Computed values

r2SCAN+rVV10 gives Ca₂YHfBi₄ (P2/m, monoclinic) an interband ε2 averaged over 800–2500 nm of 16.
HSE06 hybrid DFT gives CrRuSb₆ (C2/m, monoclinic) a calculated E_gap of 0.00 eV.